Calculated properties

## Ni3FeMo6N2 (space group P21)
r2SCAN results
magnetic moment: 0.2 μB per atom